* Y$_{2}$SiSe in R-3m: HSEsol+SOC average volume per atom 24.0 A^3/atom